DFT results

Formula & Symmetry & Case & Functional & Remark & Result \\
\hline
a free-standing (0001) film of 4 cation layers cut from hexagonal (P-3m1) La2O3 & - & indexed on a 3.9 × 3.9 × 6.1 Å cell, 2×2 cell, with 1 H2O taken up on each face per 53 Å² cell & LDA on r²SCAN+rVV10 geometries & the same calculation in r2SCAN+rVV10 missed its lab check; it may have no barrier to the lower form; only metastable & surface energy σ (mean of both faces, relative to the crystal and free H2O at 0 K) 0.61 J/m^2; E$_{ads}$ per H$_2$O on the clean slab (negative if exothermic) -1.193 eV \\
amorphous Ga-Zn oxide (Ga:Zn = 1:5) & - & Zn atom (bonded to 4 O at 1.93 to 2.12 Å), defect-free, quenched sample 4 & r²SCAN with semicore states & such values missed their lab check; a learned potential made the glass & C_Q (e²qQ/h) of ⁶⁷Zn 18.8 MHz \\
monoclinic ZrO$_2$ & P2$_1$/c & substitutional Cl impurity at the O site next to a substitutional Sr impurity at the Zr site, charge -2, spin 1/2, on the O site with 3 Zr at a mean 2.09 Å, about C1 symmetry, nucleus: Cl with 2 Zr at 2.45 to 2.49 Å, 2 O at 2.60 to 2.68 Å and 1 Sr at 2.74 Å, part of the defect, 2.49 Å from the atom with the most spin & HSE & - & Voronoi spin population of the atom 0.013 electrons; p-projected spin magnetization within the atom's PAW sphere -0.002 electrons; d-orbital spin population in the atom's PAW sphere 0.003 electrons \\
the reaction cyclo[CCH(O)CH2CH2CCHCHCH]* → CHCHCCH(O)CH2CH2CCH* on Rh(100) & - & - & r²SCAN+rVV10//rev-vdW-DF2 & not checked against measurements & reaction energy with each species adsorbed separately -0.61 eV \\
gas-phase dissociative ionization e⁻ + InCl(NMe2) → InCl + NMe2⁺ (rearranged) + 2 e⁻ & - & - & ωB97M-V//ωB97X-D3(BJ) & not checked against measurements & thermochemical onset at 0 K 6.26 eV \\
Ga at the Σ17 (530)/[001] STGB of body-centered cubic Mo & - & Mo substitutional site, 0.5 Å off the boundary plane, 1 solute/0.87 nm² & r²SCAN & this method missed its lab check & impurity segregation energy with respect to the substitutional position in bulk Mo (negative = attractive) -0.47 eV \\
NbCl$_5$* → NbCl$_4$* + Cl* on Nb-precovered, Si-terminated NbSi$_2$(10$\bar{1}$2) (16.9 Nb/nm²) & - & 1.53 nm² surface supercell & harmonic transition-state theory on RPBE//rev-vdW-DF2 & the surface itself rearranges; counts from the reactant's rearranged layer; the top may be too high, as its layer is in a higher form than the reactant's; the layer is metastable; only an estimate, as no saddle converged; may be too fast, as any rise to the separated fragments isn't counted & log10 of the fraction of gas-phase collisions with the surface that lead to reaction at 300 °C 0.0 \\
AuAl$_2$ & Fm$\bar{3}$m & antisite disorder, degree of long-range order η = 0.00, 1 for perfect order, 0 for a random alloy, no lattice vibrations, isotropic average & LDA + Kubo-Greenwood on PBEsol geometries & not checked against measurements; the lattice partly rebuilt itself on relaxing; a cell changed shape, which a film might not allow; not fully relaxed & ρ$_{res}$ 76.5 μΩ·cm \\
β-Si$_3$N$_4$(0001) (Cl: 6.0 nm⁻², NH: 6.0 nm⁻²) & - & etch step (*N)2SiCl2 + HCl(g) → (*N)SiCl3 + *NH (HCl breaking the Si-N back bond; once the site has reacted with 1 HCl; the site also has a dative bond to *NH2), 1.50 nm² supercell & r²SCAN+rVV10 & one edge is a state of the slab's back & HOMO level of the slab before the etch step (E$_{vac}$ = 0) -6.60 eV; lowest unoccupied level of the slab relative to the vacuum level before reaction -2.32 eV \\
IrSi & Pnma & substitutional Al impurity at the Ir site, chemical potentials bounded by the elemental phases or spontaneous vacancy formation, competing compounds not considered & optB86b-vdW on r²SCAN geometries & not checked against measurements & defect formation energy of dissolved Al, Ir-rich chemical potentials, bulk Al reference 0.27 eV; defect formation energy of dissolved Al, Si-rich chemical potentials, bulk Al reference -1.03 eV \\
the reaction CHCHCHCHC* + O* → CCHCHCHC* + OH* on Pt(111) & - & - & RPBE//rev-vdW-DF2 & - & activation energy relative to the separately adsorbed reactants 1.29 eV \\
bare AlN(10-10) & - & ordered monolayer of the phosphonic acid C6H7O3P (R-PO(OH)2 → RPO3H* + H*, R = phenyl, H* on a surface anion), 2.59 molecules per nm², 2 per cell & rev-vdW-DF2 & this kind of calculation missed its lab check; protons moved, so the layer isn't quite the equation's product & film thickness from the topmost atom of the uncoated substrate to the topmost atom of the monolayer, ignoring hydrogen 6.6 angstrom \\